- gas-phase reaction SiMe2(NMe2)2 + HF → SiMe2F(NMe2) + HNMe2: transition-state theory on PBE0-D3(BJ) (remark: not checked against measurements; the barrier from the reactants' complex may be much higher) lg(k′/s⁻¹) at 200 °C and 100 Pa coreactant partial pressure, pseudo-first-order 0.7, lg(k′/s⁻¹) at 300 °C and 100 Pa coreactant partial pressure, pseudo-first-order 0.9, lg(k′/s⁻¹) at 400 °C and 100 Pa coreactant partial pressure, pseudo-first-order 1.1
- Si3N4, recoiling Si atom, β-Si3N4 structure, bonded to 4 N, 182-atom cell at 0 K, kicked along [-0.11 -0.13 0.24 1], 23° from pointing at a bonded neighbour, on a line that passes 0.7 Å from the N atom 1.6 Å ahead, one trajectory after a recoil of 56.3 eV: r²SCAN molecular dynamics PKA displacement at t = 3.44 fs 0.65 Å, PKA displacement at t = 5.25 fs 0.93 Å, PKA displacement at t = 7.31 fs 1.18 Å, PKA displacement at t = 11.27 fs 1.60 Å, PKA displacement at t = 16.33 fs 2.10 Å, PKA displacement at t = 24.73 fs 2.59 Å
- pair of neutral N and Ru atoms in vacuum, state: lowest found, energy reference: free atoms: scalar-relativistic r²SCAN (remark: not checked against measurements) interatomic potential at 0.45 Å 846.6 eV, interatomic potential at 0.5 Å 628.5 eV, interatomic potential at 0.6 Å 351.6 eV, interatomic potential at 0.7 Å 191.5 eV, interatomic potential at 0.8 Å 102.6 eV, interatomic potential at 0.9 Å 54.07 eV
- the aqueous cleavage of the Si-N bond of Si(NH2)F2-NHSiH3 (a cluster model of silicon nitride) by acid hydrolysis with H3O⁺, 3 further explicit waters, etchant at 1 mol/L, associative path: LC-ωPBE-D3(BJ)/SMD//B3LYP-D4 (remark: this method missed its lab check) ΔG of the reactant complex vs. separated reactants (25 °C) 31.8 kJ/mol, Gibbs free energy of the first transition state (Si-O bond formation) relative to the separated reactants at 25 °C 40.7 kJ/mol, Gibbs energy change from the separated reactants to the first intermediate (adduct) at 25 °C -11.4 kJ/mol, G_rel of intermediate 2 (adduct, 25 °C, reference: reactants at infinite separation) -13.4 kJ/mol, Gibbs free energy change at 25 °C from the separated reactants to the third transition state (2 H transfers) -6.5 kJ/mol, Gibbs energy of the third reaction intermediate (adduct) minus the summed Gibbs energies of the individual reactants at 25 °C -36.0 kJ/mol
- Er/F co-substituted rutile TiO2 (1 Ti-site Er and 1 O-site F per 8 f.u.), lowest-energy config. found, stress = 0, SG Cm, ideal rutile axes, a ≤ b: LDA (remark: not checked against measurements; undoped rutile TiO2 comes out much too soft; includes local shifts around the defects) mean polar displacement Δ_Ti along a 0.000 Å, mean Ti polar displacement along the b axis 0.000 Å, average polar displacement of Ti along c 0.004 Å
- a-SiOₓ, x = 1.5, with a single La interstitial, charge state +1, averaged over cells: PBEsol on r²SCAN geometries (remark: not checked against measurements; the glass is a bond-switching model; may be too low, as a lower state was found) E_m for migration 10 Å away from the lowest-energy site 1.82 eV
- transition state of the gas-phase reaction HfCpCl3 + SiH(NH2)3 → HfHCl3 + Si(NH2)3(cyclo[CHCHCHCHCH]), singlet path; second reactant: a molecular model of a hydride on nitride; surface modeled: silicon nitride: ωB97X-D3(BJ) (remark: another of the model's groups binds in the highest saddle, which may lie too low) incipient Si–C bond distance 2.15 Å, Si–C Mayer bond order (forming bond) 0.67
- interstitial B at the Σ7 (321)[-111] symmetric tilt grain boundary in CsCl-type NiAl, solute coverage of one atom per 0.92 nm²: PBEsol (remark: not checked against measurements) Rice-Wang ΔW_sep per solute, most favorable free-surface site on either side of the fracture (< 0 embrittling) 0.46 eV
- native oxide of molybdenum, modeled as amorphous MoO3 with 4.1 OH per nm², reaction [C4H9O3P]H* + HfCl4 → [C4H9O3P]HfCl3* + HCl at a full inhibitor layer of butylphosphonic acid (bound by BuPO3H2 + OH* → PC4H10O3* + H2O; 3.4 per nm²), 1.46 nm² surface unit cell: rev-vdW-DF2//r²SCAN+rVV10 (remark: not checked against measurements; a structure isn't fully relaxed; from a constrained structure, not a true saddle; one patch of a glass that a learned potential made) transition-state energy relative to the adsorbed state 0.23 eV
- amorphous In-Ga-Zn oxide (In:Ga:Zn = 2:1:2), O atom (bonded to 1 Ga and 2 Zn; 2.16 Å from the defect) at interstitial H (charge -1; as a hydroxyl; nearest metals Ga at 2.5 Å, Ga at 2.6 Å, Zn at 2.7 Å, Zn at 2.7 Å and Zn at 3.0 Å): HSE06 on r²SCAN geometries (remark: such values missed their lab check; a learned potential made the glass; it may ionize in a larger cell; metals trap two of the electrons, and in HSE06 such forms are almost never as stable as charge +1; includes a lasting rearrangement of the glass) ¹⁷O QCC (C_Q) 5.29 MHz
- H-covered Si(111) with one adatom bound to each topmost Si, etch step (*Si)GeH2F + HCl(g) → *SiH + GeH2ClF(g) (HCl breaking the last Ge-Si back bond), 1.15 nm² supercell: transition-state theory on rev-vdW-DF2//r²SCAN+rVV10 (remark: r2SCAN+rVV10 missed its lab check on barriers) decadic logarithm of the barrier-crossing frequency per vacant site in s⁻¹ from the gas at 1 Torr and 25 °C -16.5, decadic logarithm of the barrier-crossing frequency per vacant site in s⁻¹ from the gas at 1 Torr and 250 °C -8.5, decadic logarithm of the barrier-crossing frequency per vacant site in s⁻¹ from the gas at 1 Torr and 600 °C -4.1, base-10 logarithm of the first-order rate constant in s⁻¹ for reaction of the adsorbed reactant at 25 °C -11.5, base-10 logarithm of the first-order rate constant in s⁻¹ for reaction of the adsorbed reactant at 250 °C -1.6, base-10 logarithm of the first-order rate constant in s⁻¹ for reaction of the adsorbed reactant at 600 °C 3.7
- amorphous In-Ga-Zn-O (In:Ga:Zn = 5:1:6), In atom (neighbours O at 2.10, 2.12, 2.13, 2.19 and 2.21 Å; nearest metal Zn at 2.97 Å; 4.06 Å from the defect) at an O vacancy (charge +1; the missing O was bonded to 1 In, 1 Ga and 2 Zn; nearest metals Ga at 1.9 Å, In at 2.0 Å, Zn at 2.0 Å, Zn at 2.8 Å and Zn at 2.9 Å): LAK on r²SCAN geometries (remark: not checked against measurements; a learned potential made the glass; it may ionize in a larger cell; the isotropic part lacks core polarization; this form is never the stable one in HSE06) isotropic hyperfine parameter a for In-115 77.0 MHz, principal hyperfine parameter A_ii of ¹¹⁵In (smallest in magnitude) 75.0 MHz, A_mid(¹¹⁵In) (hyperfine principal value of intermediate magnitude) 75.0 MHz, ¹¹⁵In hyperfine coupling tensor principal component (largest in magnitude) 80.0 MHz